Simulation summary

wurtzite AlN, aluminum–nitrogen divacancy (V_Al–V_N), charge -1, spin 1/2, about Cs symmetry, nucleus: N with 4 Al at 1.85 to 1.91 Å, 1.85 Å from the atom with the most spin, mean of 2 alike, the lower in isotropic coupling's size of 2 such | hybrid DFT (HSE06) | ¹⁴N principal hyperfine coupling constant (smallest in magnitude): 3.90 MHz | principal component of A(¹⁴N) with the second-largest magnitude: 3.96 MHz | largest-magnitude principal value of the ¹⁴N hyperfine tensor: 7.98 MHz | core-polarization contribution to the ¹⁴N isotropic hyperfine coupling constant: -1.16 MHz
β-Si3N4 (space group P63/m), C on Si's site next to interstitial O, charge -1, spin 1/2, about C1 symmetry, nucleus: N with 3 Si at 1.73 to 1.75 Å, 2.75 Å from the atom with the most spin | hybrid DFT (HSE06) (remark: this charge is never the stable one) | ¹⁴N principal hyperfine coupling constant (smallest in magnitude): 1.82 MHz | principal component of A(¹⁴N) with the second-largest magnitude: 1.84 MHz | largest-magnitude principal value of the ¹⁴N hyperfine tensor: 6.93 MHz | core-polarization contribution to the ¹⁴N isotropic hyperfine coupling constant: -1.45 MHz
BN (space group F-43m), interstitial N, charge +1, spin 1, about D2d symmetry, nucleus: N with 1 N at 1.24 Å and 2 B at 1.49 Å, part of the defect and with the most spin, mean of 2 alike | hybrid DFT (HSE06) | ¹⁴N principal hyperfine coupling constant (smallest in magnitude): -0.84 MHz | principal component of A(¹⁴N) with the second-largest magnitude: -10.3 MHz | largest-magnitude principal value of the ¹⁴N hyperfine tensor: 50.6 MHz | core-polarization contribution to the ¹⁴N isotropic hyperfine coupling constant: -22.9 MHz
Si-I, carbon–nitrogen defect pair (C_Si–N_Si), charge 0, spin 1/2, about C3v symmetry, nucleus: N with 3 Si at 1.83 Å, part of the defect, 3.56 Å from the atom with the most spin | hybrid DFT (HSE06) (remark: sensitive to the k-mesh; rough, as it's sensitive to the k-mesh) | ¹⁴N principal hyperfine coupling constant (smallest in magnitude): 4.12 MHz | principal component of A(¹⁴N) with the second-largest magnitude: 4.12 MHz | largest-magnitude principal value of the ¹⁴N hyperfine tensor: 4.67 MHz | core-polarization contribution to the ¹⁴N isotropic hyperfine coupling constant: 0.00 MHz